r2SCAN+rVV10 predicts that wurtzite ZnO with Ca on 25% of the cation sites (stress-free, one quasi-random Zn36Ca12O48 cell) (remark: not checked against measurements) has a c-axis longitudinal acoustic velocity with piezoelectric stiffening of 5.95 km/s.